DFT-PBEsol run on ZnHg3S4 in Amm2 finished: softest optical mode frequency at q = 0 (negative if unstable) = 19.65 1/cm
DFT (r2SCAN) run on BeCdGe2As4 in I-4, +2% uniaxial strain along [001], other dimensions held finished: softest optical mode frequency at q = 0 (negative if unstable) = 72.34 1/cm
PET-OMat-S+D3(BJ) (machine-learned potential) run on As2Se3 (arsenic(III) selenide) in C2/m, -1.5% uniaxial strain along [100] finished: softest optical mode frequency at q = 0 (negative if unstable) = 55.88 1/cm
DFT-PBEsol run on Zn4S3Se in Pmm2 finished: softest optical mode frequency at q = 0 (negative if unstable) = 67.21 1/cm, average high-frequency dielectric constant = 6.414, mean long-wavelength refractive index = 2.533
MACE-MPA-0+D3(BJ) (machine-learned potential) run on AgBiS2 (silver bismuth disulfide) in P-4m2, on the lattice of AgInS2 finished: softest optical mode frequency at q = 0 (negative if unstable) = -72.62 1/cm
DFT-PBEsol run on SrBe2As2 in I4/mmm finished: softest optical mode frequency at q = 0 (negative if unstable) = 91.91 1/cm
DFT-PBEsol run on MgZn4S4Se in R3m, +3% biaxial strain in the (0001) plane, other dimensions held finished: softest optical mode frequency at q = 0 (negative if unstable) = 42.89 1/cm, average high-frequency dielectric constant = 5.939, mean long-wavelength refractive index = 2.437, optical birefringence (extraordinary minus ordinary) = -0.056
SevenNet-0 (machine-learned potential) run on MgBe2ZnS4 in P-42m, +2% biaxial strain in the (001) plane, other dimensions held finished: softest optical mode frequency at q = 0 (negative if unstable) = 112.6 1/cm